First-principles data

compound; symmetry; case; functional; remark; result
VW3Se8; Pmm2, #25; -1.5% biaxial strain in the (010) plane, other dimensions held; GFN1-xTB (tight binding); -; "density of electronic states g(E) within roughly 0.4 eV on either side of the Fermi level 0.423 states/eV per atom; ΔE vs. the undeformed cell 4.255 meV per atom; ⟨σ_∥⟩ (tension positive) -2.611 GPa"
V2MoS8; Cmm2; -; DFT-r2SCAN; -; density of electronic states g(E) within roughly 0.4 eV on either side of the Fermi level 0.325 states/eV per atom
MoCu3RuNi3; Amm2, #38; -; DFT-HSE06; -; "density of electronic states g(E) within roughly 0.4 eV on either side of the Fermi level 0.389 states/eV per atom; electron spin polarization in an energy window around E_F -4.78 %; maximum spin magnetic moment on a single atom 1.517 μ_B"
La4BiAs2Te; P-1, #2; -; TASK; -; density of electronic states g(E) within roughly 0.4 eV on either side of the Fermi level 0.293 states/eV per atom
Mo3RuIrPt; Amm2; at 8 GPa; DFT-r2SCAN; -; density of electronic states g(E) within roughly 0.4 eV on either side of the Fermi level 0.733 states/eV per atom
GeSn3S6Te2; P3m1, #156; +2.25% shear strain between [11-20] and [1-100]; r²SCAN+D3(BJ); doubtful: the average over energy may be far from the value at the Fermi level itself, and can even change the other way; density of electronic states g(E) within roughly 0.4 eV on either side of the Fermi level 0.236 states/eV per atom
HfTiCo2B6; C2/m, #12; at 5 GPa; DFT-r2SCAN; -; density of electronic states g(E) within roughly 0.4 eV on either side of the Fermi level 0.223 states/eV per atom
VW3Se7Te; P3m1, #156; -; PBEsol+SOC; -; "density of electronic states g(E) within roughly 0.4 eV on either side of the Fermi level 0.225 states/eV per atom; maximum spin magnetic moment on a single atom 0.770 μ_B; largest orbital moment magnitude on any atom 0.014 μ_B"
Ni2GeS4; Fd-3m, #227; +3% biaxial strain in the (001) plane; DFT-PBEsol; -; "density of electronic states g(E) within roughly 0.4 eV on either side of the Fermi level 0.650 states/eV per atom; ⟨σ_∥⟩ (tension positive) 2.072 GPa"
Nb2HfTaC2N2; C2/m, #12; -; DFT-HSE06; -; density of electronic states g(E) within roughly 0.4 eV on either side of the Fermi level 0.276 states/eV per atom
La4FeCuCo2Ge8; Cm, #8; -3% biaxial strain in the (001) plane; DFT-r2SCAN; -; "density of electronic states g(E) within roughly 0.4 eV on either side of the Fermi level 0.487 states/eV per atom; ΔE vs. the undeformed cell 18.82 meV per atom; ⟨σ_∥⟩ (tension positive) -5.459 GPa"
NbMo2O6; P4_2/mnm, #136; -1.5% biaxial strain in the (100) plane; DFT-PBEsol; -; "density of electronic states g(E) within roughly 0.4 eV on either side of the Fermi level 0.415 states/eV per atom; ΔE vs. the undeformed cell 3.729 meV per atom; ⟨σ_∥⟩ (tension positive) -3.478 GPa"
Zr3PtPdNiCd3; P-62m; on the lattice of Zr3PtPdNiAl3; DFT-PBEsol; -; density of electronic states g(E) within roughly 0.4 eV on either side of the Fermi level 0.701 states/eV per atom
Pd2PTe3; P-3m1; -; DFT-r2SCAN; -; density of electronic states g(E) within roughly 0.4 eV on either side of the Fermi level 0.417 states/eV per atom
WNb3S7Te; Pm, #6; +2.4% biaxial strain in the (001) plane, other dimensions held; rev-vdW-DF2; -; "density of electronic states g(E) within roughly 0.4 eV on either side of the Fermi level 0.622 states/eV per atom; ΔE vs. the undeformed cell 15.06 meV per atom; ⟨σ_∥⟩ (tension positive) 5.010 GPa"
La2GaAl2Sn; P-6m2, #187; P-6m2 order with 62% unlike pairs; DFT-PBEsol; -; "density of electronic states g(E) within roughly 0.4 eV on either side of the Fermi level 0.472 states/eV per atom; energy relative to the P-6m2 ordering with 25% unlike pairs -18.32 meV per atom"